## HgBi$_2$ in P$\bar{3}$m1
rVV10 results
remark: doubtful
average v$_F$: 6.598 10⁵ m/s

## Mg$_3$Ni$_2$In$_2$ (11$\bar{2}$0) in R$\bar{3}$m, 11.2 Å film
LDA results
electron work function: 4.35 eV

## Hf$_2$TiAl$_3$ (10$\bar{1}$0) in P6$_3$/mmc, 4.6 Å film
HLE17 results
average DOS within approximately ±0.2 eV of the Fermi level: 1.154 states/eV per atom

## Rh$_3$In$_3$Ga in R$\bar{3}$m, Ag incorporated on the In sublattice, 16.7% Ag
HSEsol results
average DOS within approximately ±0.4 eV of the Fermi level: 0.330 states/eV per atom